Computed values

r2SCAN+rVV10 gives InSn2I5 (space group I4/mcm, no. 140) a bulk modulus of 16 GPa.